DFT results

Formula	Symmetry	System	Theory	Shortest B–O bond length at the defect [Å]	Average B–O bond length (2 bonds) for the defect B atom farther from its nearest O [Å]
wurtzite beryllium monoxide	No. 186	B-for-Be substitution paired with a B-for-Be substitution (B_Be–B_Be), defect charge 0, C1 point symmetry	RPBE at r²SCAN's lattice	1.413	1.514